DFT results

Within DFT (LDA), AgInSn2 (No. 187) (-2% [11-20] uniaxial strain) (remark: doubtful) is found to have a density of states within about 0.2 eV of the Fermi level of 0.423 states/eV per atom and an energy relative to the unstrained cell of 0.639 meV/atom.

Al2Ga (No. 15) (pressure: 8 GPa) was studied in RPBE, where its density of states within about 0.2 eV of the Fermi level equals 0.361 states/eV per atom.

Within TPSS, IrNi2PdSi4 (No. 6) is found to have a density of states within about 0.2 eV of the Fermi level of 0.240 states/eV per atom.

Within DFT-PBE, ordered PtGe0.25Si0.75 (No. 6) is found to have a density of states within about 0.2 eV of the Fermi level of 0.245 states/eV per atom.

Within WC, Ir5Ru (No. 12) is found to have a density of states within about 0.2 eV of the Fermi level of 0.865 states/eV per atom.

Within DFT-r2SCAN, CrNiTe2 (No. 164) (remark: doubtful) is found to have a density of states within about 0.2 eV of the Fermi level of 0.438 states/eV per atom, a mean Fermi velocity of 4.200 10⁵ m/s, a spin polarisation near the Fermi level of 43.35 % and a largest spin moment on one atom of 3.014 μB.

Within SCAN, Al2CoRh (No. 123) (+0.75% [100] uniaxial strain) is found to have a density of states within about 0.2 eV of the Fermi level of 0.334 states/eV per atom and a mean Fermi velocity of 3.744 10⁵ m/s.

Pt5PdGe2Si (Amm2) was studied in r2SCAN+rVV10, where its density of states within about 0.2 eV of the Fermi level equals 0.214 states/eV per atom.

Within revPBE, CoNiO2 (No. 166) (with the lattice vectors of PtCoO2) (remark: doubtful) is found to have a density of states within about 0.2 eV of the Fermi level of 0.790 states/eV per atom and a spin polarisation near the Fermi level of -35.33 %.

LiSi (lithium monosilicide) (No. 71) was studied in AM05, where its density of states within about 0.2 eV of the Fermi level equals 0.188 states/eV per atom and its mean Fermi velocity equals 6.532 10⁵ m/s.

Within DFT-r2SCAN, Cu3Au-type Ir3Nb (pressure: 7.5 GPa) is found to have a density of states within about 0.2 eV of the Fermi level of 0.343 states/eV per atom, a mean Fermi velocity of 6.595 10⁵ m/s, a shear modulus (Hill average) of 230.0 GPa, a Young's modulus (Hill average) of 572.8 GPa, an elastic constant C11 of 603.9 GPa and an elastic constant C12 of 259.9 GPa.

TaS2 (R-3m) was studied in optB88-vdW, where its density of states within about 0.2 eV of the Fermi level equals 0.495 states/eV per atom and its mean Fermi velocity equals 5.229 10⁵ m/s.

FeMnNi5Pd (No. 123) ((001) in-plane biaxial strain of -2.25%) was studied in DFT (LDA), where its density of states within about 0.2 eV of the Fermi level equals 0.868 states/eV per atom, its spin polarisation near the Fermi level equals -23.70 % and its largest spin moment on one atom equals 2.921 μB.

AuSe2Tl (No. 119) ((001) in-plane biaxial strain of -1%) was studied in DFT-r2SCAN, where its density of states within about 0.2 eV of the Fermi level equals 0.716 states/eV per atom, its mean Fermi velocity equals 4.055 10⁵ m/s, its energy relative to the unstrained cell equals 0.568 meV/atom and its mean in-plane stress, positive in tension equals -0.322 GPa.

Ag2CoCu (No. 160) was studied in DFT-PBE, where its density of states within about 0.2 eV of the Fermi level equals 0.715 states/eV per atom, its mean Fermi velocity equals 4.170 10⁵ m/s, its spin polarisation near the Fermi level equals -58.35 % and its largest spin moment on one atom equals 1.762 μB.

PbSi (No. 119) was studied in DFT-r2SCAN, where its density of states within about 0.2 eV of the Fermi level equals 0.453 states/eV per atom and its mean Fermi velocity equals 12.08 10⁵ m/s.

Au7Pd (No. 65) (-3% [100] uniaxial strain) was studied in DFT-PBE, where its density of states within about 0.2 eV of the Fermi level equals 0.323 states/eV per atom.

ordered In0.5Al0.5Sb (No. 8) (with the lattice vectors of InGaSb2) was studied in DFT-PBE, where its density of states within about 0.2 eV of the Fermi level equals 0.441 states/eV per atom.

HfO6RuSn2 (No. 12) was studied in vdW-DF2, where its density of states within about 0.2 eV of the Fermi level equals 0.375 states/eV per atom, its spin polarisation near the Fermi level equals -91.34 % and its largest spin moment on one atom equals 1.264 μB.

Within DFT (LDA), V2SSe2 (P-3m1) (at 1 GPa) (remark: doubtful) is found to have a density of states within about 0.2 eV of the Fermi level of 1.090 states/eV per atom and a spin polarisation near the Fermi level of -3.12 %.

WC-type chromium monocarbide ((0001) in-plane biaxial strain of -2%) was studied in PW91, where its density of states within about 0.2 eV of the Fermi level equals 0.304 states/eV per atom, its mean Fermi velocity equals 3.873 10⁵ m/s, its energy relative to the unstrained cell equals 15.35 meV/atom and its mean in-plane stress, positive in tension equals -14.59 GPa.

Al5Mg2 (No. 139) was studied in r2SCAN+rVV10, where its density of states within about 0.2 eV of the Fermi level equals 0.370 states/eV per atom.

Within DFT-r2SCAN, NaSi (sodium monosilicide) (No. 221) is found to have a density of states within about 0.2 eV of the Fermi level of 0.375 states/eV per atom and a mean Fermi velocity of 11.54 10⁵ m/s.

Al2O6PbSr (No. 123) was studied in DFT-PBE, where its density of states within about 0.2 eV of the Fermi level equals 0.537 states/eV per atom.